Calculated properties

Na2ZnFeF6 [C2/m], 1 + 1 superlattice by WC (remark: doubtful: it includes the strain energy of another functional's geometry) => formation energy -2.60 eV/atom
VWIr₄ [P2/c, monoclinic], m/n superlattice, m = 2, n = 2 by PET-OMAD-S (machine-learned potential) => formation energy -0.33 eV/atom
Na2SrCaSb2 [P-4m2], 1 + 1 superlattice by DFT-PBEsol => shear modulus (Hill average) 15.30 GPa, Young's modulus (Hill average) 38.80 GPa, Poisson's ratio (Hill average) 0.268, longitudinal speed of sound in a polycrystal 3.783 km/s, transverse speed of sound in a polycrystal 2.129 km/s, elastic Debye temperature 217.2 K
beta-Cu₃Ti by PET-OMAD-S (machine-learned potential) => formation energy -0.11 eV/atom